First-principles data

Sc2Ni3Sn2 (R3m) by GAM → density of states within about 0.4 eV of the Fermi level 0.679 states/eV per atom
Pt5Al (Cmmm), Ni substituting for Pt (site 1 of 3), 1 in 30 by DFT (PBEsol) → substitution energy -0.08 eV
BaYZn2Ge2, (11-20)-oriented slab, about 8 Å thick (on the ordered crystal's own axes) by DFT-LDA → work function 3.08 eV
LaAuCuGa2 (Cmme), Li substituting for Au, 1 in 6 by HSE06 hybrid DFT → density of states within about 0.4 eV of the Fermi level 0.457 states/eV per atom
La3Pt2 (R-3) by DFT (PBEsol) → density of states within about 0.4 eV of the Fermi level 0.957 states/eV per atom
FeB (iron monoboride) (Cmcm), Mo substituting for Fe, 1 in 12 by AM05 → density of states within about 0.4 eV of the Fermi level 0.741 states/eV per atom, spin polarisation near the Fermi level -41.33 %, net spin moment of the cell 17.35 μB, largest spin moment on one atom 1.748 μB
VFeGa (I4mm) by HSE03 → computed band gap 0.00 eV
(110)-oriented YHfCu4 surface (P4/mmm), 9.4 Å film by HSE06 hybrid DFT → computed band gap 0.00 eV
(100)-oriented FeRh2Co surface (I-4m2), 7.3 Å film by HSE06 hybrid DFT → net magnetic moment 1.84 μB/atom
Bi2SeO6 (Ccce), (110) surface, 10.7 Å film by SCAN+rVV10 (remark: doubtful: it includes the strain energy of another functional's geometry) → surface energy 0.45 J/m2
Mn2CoS6 (C2/m) by r2SCAN+rVV10 → volume 17.5 Å³/atom
In2AlN2As (Imm2) by DFT-LDA (remark: doubtful: it includes the strain energy of another functional's geometry) → formation energy -0.38 eV/atom
AuAl (Pnma), (010) surface, 7.0 Å film by HSE06 hybrid DFT (remark: doubtful: it includes the strain energy of another functional's geometry) → surface energy 1.17 J/m2
ScInGaAl2N5 (C2221) by MS0 → mean electron effective mass 0.31 m_e
(110)-oriented IrCoGa2 surface (P4/mmm), 6.3 Å film by DFT (PBEsol) → surface energy 1.64 J/m2
NbAl2 (P2/m) by r2SCAN meta-GGA → volume 16.1 Å³/atom